Calculated properties

compound, space group, theory, reflectance trough wavelength [nm], minimum reflectance of the dip [%]
tetragonal LaCoSn₃, I4mm, DFT-r2SCAN, 470, 49